DFT results

Calculations on interstitial Ti in NbSi2 (P6222) with r2SCAN yield a q<sub>Bader</sub>(Ti) of 0.96 e, a μ(Ti) of 0 μ_B, a defect relaxation volume of 20.2 Å3, a closest Ti-Si contact of 2.33 Å and a closest Ti-Nb contact of 2.55 Å.

Calculations on a surface Ti atom (bonded to 5 O, and to F of the adsorbate; 1.6 Å below the adsorbate-free surface's top heavy atom; one of 3 alike) beside intact adsorbed HfF4 on hydroxylated anatase TiO<sub>2</sub>(001) surface (4.7 terminal OH/nm²) (coverage 0.78 per nm²) with r2SCAN on r2SCAN+rVV10 geometries (remark: the real surface's full reconstruction is left out) yield an atoms-in-molecules (AIM) charge on Ti in the ground state of 2.34 e, a Bader atomic charge q(Ti) in the core-hole final state, hole charge counted of 2.13 e and an initial-state ΔBE(Ti 2p3/2) range across like atoms (max − min) of 0.25 eV.

Calculations on a surface Ti atom (bonded to 5 N, and to F of the adsorbate; 0.1 Å below the adsorbate-free surface's top heavy atom; one of 4 alike) beside intact adsorbed TaF5 on clean (100) surface of TiN (coverage 0.86 per nm²) with r2SCAN on r2SCAN+rVV10 geometries yield an atoms-in-molecules (AIM) charge on Ti in the ground state of 1.85 e and a Bader atomic charge q(Ti) in the core-hole final state, hole charge counted of 1.47 e.

With r2SCAN, we obtain for Ti on the Zr site paired with interstitial O in monoclinic ZrO<sub>2</sub> (charge +2, atom: Ti with 8 O at 1.92 to 2.24 Å, part of the defect) a QTAIM atomic charge of Ti in the ground state of 2.30 e.

Calculations on a Ti atom (in C6H18N3Ti; bonded to 3 N, and to O of the surface) of the adsorbed product of the step O-H* + Ti(NMe2)4 → O-Ti(NMe2)3* + HNMe2 on (100) surface of Si<sub>0.5</sub>Ge<sub>0.5</sub> with each dimer capped by OH at silicon and H at germanium, the groups alternating sides along the row (coverage 0.82 per nm²) with r2SCAN on r2SCAN+rVV10 geometries (remark: one random arrangement of the alloy; the product may have lower forms) yield an atoms-in-molecules (AIM) charge on Ti in the ground state of 2.07 e.

Calculations on a Ti atom (bonded to 5 N at 2.05 to 2.12 Å; 2.3 Å from the defect's centre; in the electrode's outer plane) at an O vacancy (2.2 Å into the monoclinic HfO2(010) from the electrode's outer plane) in a stack of TiN(001)/monoclinic HfO<sub>2</sub>(010)/TiN(001) capacitor with r2SCAN (remark: one small model of the interface; the stack has a lower, rebuilt form) yield a titanium net charge from Bader partitioning of the ground-state density of 1.77 e.